Simulation summary

[PBEsol+DMFT] VNb [Cmmm]: highest long-lived on-site d-electron moment in the paramagnetic (PM) phase = 0.423 μB, largest instantaneous d-shell magnetic moment = 1.933 μB, ratio of the quasiparticle effective mass to the band mass = 1.319
[optB88-vdW] Li₂MgPbSe₃S [P1]: formation energy from the elements = -0.98 eV per atom
[PET-OMat-S (machine-learned potential)] ordered Mg₀.₈Zn₀.₂S₀.₆Se₀.₄ [R3m], biaxially strained by -1% in the (0001) plane: average volume per atom = 23.7 Å^3/atom
[r2SCAN meta-GGA] TaPt₂ [I4/mmm]: formation energy from the elements = -0.81 eV per atom
[BEEF-vdW] InGa₅Bi₆ [P3m1], biaxially strained by -3% in the (0001) plane (remark: without LO-TO splitting): maximum zone-center phonon frequency (no LO-TO splitting) = 175 1/cm
[r²SCAN+D3(BJ)] TiTe₃ [P2₁/m]: formation energy from the elements = -0.58 eV per atom
[r2SCAN meta-GGA] ordered NaAl₀.₅Ga₀.₅S₂ [I4̄2m]: volumetric mass density = 2.805 g/cm^3, average nearest-neighbor distance = 2.469 Å, unit-cell edge length a = 7.264 Å, c-axis length = 6.079 Å, average distance from the S site to its 2 nearest neighbors = 2.286 Å
[HSE06 hybrid DFT] MgZnHg2S4 [I-42m], on the lattice of MgCdHg2S4: frequency of the lowest Γ-point optical mode (negative values denote imaginary frequencies) = 35.91 1/cm
[RPA@r²SCAN] Ti2HfVGe2 [P-4m2]: formation energy from the elements = -0.50 eV per atom
[HSE06 hybrid DFT] Rh₂AuGe [P4/mmm]: calculated electronic band gap = 0.00 eV
[HSE06 hybrid DFT] Co2FeAl [Fm-3m]: calculated electronic band gap = 0.00 eV
[HSE06 hybrid DFT] Ti2NiAl8 [P4/mmm]: calculated electronic band gap = 0.00 eV